Calculated properties

| Formula | Symmetry | Functional | Remark | Formation energy [eV/atom] |
|---|---|---|---|---|
| SrPbZr2O6 | Pmm2 | PW91 | doubtful: it includes the strain energy of another functional's geometry | -2.97 |